Calculated properties

We ran r2SCAN meta-GGA on an isolated Ti solute atom in CsCl-type ruthenium monosilicide and found that its ΔH$_{sol}$(Ti) is -2.38 eV, its titanium solution energy E$_{sol}$ at saturation is 0.19 eV and its volume change per Ti solute atom is 3.3 Å^3.
When an isolated Ti solute atom in Hf$_{3}$N$_{4}$Sc$_{2}$ [P$\bar{3}$m1, no. 164] is calculated with r2SCAN meta-GGA, the ΔH$_{sol}$(Ti) is -0.01 eV, the titanium solution energy E$_{sol}$ at saturation is 0.28 eV and the volume change per Ti solute atom is -4.2 Å^3.
When a dilute Ti solute in Hf3InN [Cmcm] is calculated with r2SCAN meta-GGA, the ΔH$_{sol}$(Ti) is -0.28 eV, the titanium solution energy E$_{sol}$ at saturation is 0.06 eV and the volume change per Ti solute atom is -4.0 Å^3.
When an isolated Ti solute atom in AuCd-type IrMo is calculated with r2SCAN meta-GGA, the ΔH$_{sol}$(Ti) is -1.06 eV, the titanium solution energy E$_{sol}$ at saturation is 0.54 eV and the volume change per Ti solute atom is 0.6 Å^3.
When an isolated Ti solute atom in NZr$_{3}$ [R$\bar{3}$c, no. 167] is calculated with r2SCAN meta-GGA, the ΔH$_{sol}$(Ti) is 0.23 eV, the titanium solution energy E$_{sol}$ at saturation is 0.38 eV and the volume change per Ti solute atom is -5.0 Å^3.
When an isolated Ti solute atom in α-tungsten monoboride [I4$_{1}$/amd, no. 141] is calculated with r2SCAN meta-GGA, the ΔH$_{sol}$(Ti) is -2.50 eV, the titanium solution energy E$_{sol}$ at saturation is -0.22 eV and the volume change per Ti solute atom is -0.6 Å^3.
We ran r2SCAN meta-GGA on an isolated Ti solute atom in Nb$_{2}$TaW$_{2}$ [Cmcm, no. 63] and found that its ΔH$_{sol}$(Ti) is -0.02 eV, its titanium solution energy E$_{sol}$ at saturation is -0.02 eV and its volume change per Ti solute atom is 1.2 Å^3.
We ran r2SCAN meta-GGA on a dilute Ti solute in ScZr6N8 [Fm-3m] and found that its ΔH$_{sol}$(Ti) is -3.53 eV, its titanium solution energy E$_{sol}$ at saturation is -0.62 eV and its volume change per Ti solute atom is -2.5 Å^3.
We ran r2SCAN meta-GGA on a dilute Ti solute in ScHf4N5 [R-3m] and found that its ΔH$_{sol}$(Ti) is -2.13 eV, its titanium solution energy E$_{sol}$ at saturation is 0.00 eV and its volume change per Ti solute atom is -3.3 Å^3.